{"compound": "LiCNS", "space_group": "Pnma, no. 62", "system": "(010) slab, 9.1-Å-thick slab", "method": "N12-SX", "E_vac − E_CBM [eV]": 1.6}
{"compound": "BaCu2GaS4", "space_group": "I-42m", "system": "(100) surface, 12.7 Å film", "method": "GGA-PBEsol", "surface energy γ [J/m²]": 0.3}